First-principles data

With r2SCAN, we obtain for Ru3HfC (#221) a magnetic moment of 0.00 Bohr magnetons per atom.